First-principles data

crystal  system  theory  remark  shortest bond from adsorbate N to surface Mg [Å]  shortest bond from adsorbate Si to surface O [Å]  largest change in Si-N bond length on adsorption [Å]  largest change in Si-H bond length on adsorption [Å]
trisilylamine adsorbed on bare MgO(100)  molecularly adsorbed at 0.71 per nm²  r2SCAN+rVV10  at best metastable, as a reacted form is lower in r2SCAN+rVV10  2.43  1.70  0.092  0.077